Simulation summary

DFT-HSE06 predicts that a vacant Hf site (Va_Hf) in HfZrO4 (Pc) (polar orthorhombic phase, Hf and Zr in alternate (001) planes, charge -1, spin 1/2, about C1 symmetry, nucleus: Zr with 7 O at 1.98 to 2.29 Å, 4.63 Å from the atom with the most spin) (remark: the state is in doubt; the isotropic part is numerically unsure by about 3 MHz; the isotropic part lacks core polarization) has an isotropic ⁹¹Zr hyperfine coupling a of -0.14 MHz.
r²SCAN on HSE06 geometries predicts that interstitial O (O_i) in monoclinic ZrO2 (charge +1, spin 1/2, about C1 symmetry, nucleus: Zr with 8 O at 2.07 to 2.59 Å, 2.59 Å from the atom with the most spin) (remark: this charge is never the stable one; the isotropic part is numerically unsure by about 3 MHz; the isotropic part lacks core polarization; in a test radical the isotropic part was over 25% off the all-electron value) has an isotropic ⁹¹Zr hyperfine coupling a of 2.78 MHz.